Computed values

| Compound | Symmetry | Functional | ε$_{1}$ at 633 nm | Imaginary part of the dielectric constant at a wavelength of 633 nm |
|---|---|---|---|---|
| Sc$_{6}$BSe$_{5}$ | C2/m | r2SCAN | 4.5 | 8.3 |
| Cu4Zn2Ge | Cmmm | r2SCAN | -18 | 16 |